GeSi11 (P3m1) (using the SnSi11 cell parameters) was studied in SevenNet-l3i5 (machine-learned potential), where its G_VRH equals 46.71 GPa, its VRH-averaged elastic modulus E equals 115.7 GPa, its second-order elastic constant C11 equals 141.4 GPa, its second-order elastic constant C12 equals 44.35 GPa, its second-order elastic constant C13 equals 36.86 GPa and its second-order elastic constant C33 equals 145.2 GPa. Within GFN1-xTB (tight binding), GaAlP2 (P3m1) is found to have a G_VRH of 36.51 GPa, a VRH-averaged elastic modulus E of 93.00 GPa, a second-order elastic constant C11 of 121.9 GPa, a second-order elastic constant C12 of 48.12 GPa, a second-order elastic constant C13 of 32.53 GPa and a second-order elastic constant C33 of 145.8 GPa.